DFT results

Q: What does r²SCAN, averaged at 300 K give for orthorhombic zinc silicon nitride?
A: The average hole effective mass is 1.35 mₑ.

Task: estimate the r²SCAN+rVV10, averaged at 300 K result for KCu2NbS4 (space group Ama2).
Answer: average hole effective mass 1.55 mₑ